formula  method  atomic volume [Å³/atom]
B20 PtAl  r2SCAN+rVV10  14.4